crystal	symmetry	case	theory	remark	result
La₂NBr₂F	Ibam	V_Br	r2SCAN with HSE06 band edges	-	ZPL for capture of a valence-band hole (initial charge state 0) 3.09 eV; reorganisation energy λ for hole capture by a centre of charge 0 0.61 eV; ⟨ħω⟩ (h⁺ capture, initial q = 0) 38 meV; S (Huang–Rhys, lower bound) for h⁺ capture at q = 0 16.2; classical hole capture barrier (q = 0) 2.51 eV; E_em (radiative h⁺ capture, initial charge 0) 2.48 eV
CaFe2O4-type Sc₂SrO₄	-	Fe_Sc, Wyckoff site 4c, atomic coordinates 0.07, 0.25, 0.39	r2SCAN with HSE06 band edges	further charges may be stable	ZPL for capture of a valence-band hole (initial charge state -1) 3.28 eV; reorganisation energy λ for hole capture by a centre of charge -1 0.98 eV; ⟨ħω⟩ (h⁺ capture, initial q = -1) 59 meV; S (Huang–Rhys, lower bound) for h⁺ capture at q = -1 16.5; classical hole capture barrier (q = -1) 1.34 eV; E_em (radiative h⁺ capture, initial charge -1) 2.30 eV